According to HSE06 on r2SCAN geometries (VASP), Bi on Ge's site at the intrinsic stacking fault on (111) in cubic Ge in Fd-3m, cubic (charge 0, with its carrier, as in a heavily doped crystal, relative to its site in the bulk) (remark: not checked against measurements; the cell has little or no gap) has an E_seg (hexagonal stacking, 0.4 Å from the fault midplane) of -0.106 eV and an E_seg (hexagonal stacking, 2.9 Å from the fault midplane) of -0.058 eV. According to r2SCAN (VASP), S on Si's site at the single Shockley stacking fault (3,1) on (0001) in hexagonal C1 Si1 in P63mc, hexagonal (4H polytype, Zhdanov numbers counted towards the Si face, charge 0, relative to its cubic site in the bulk) (remark: not checked against measurements; a lower structure may be missing) has a site energy at 0.9 Å from the fault center toward the anion face (cubic stacking) of -0.087 eV, a site energy at 1.6 Å from the fault center toward the cation face (hexagonal stacking) of -0.002 eV, a site energy at 3.5 Å from the fault center toward the anion face (cubic stacking) of -0.028 eV, a site energy at 4.1 Å from the fault center toward the cation face (hexagonal stacking) of -0.045 eV and a site energy at 14.2 Å from the fault center toward the cation face (hexagonal stacking) of 0.022 eV.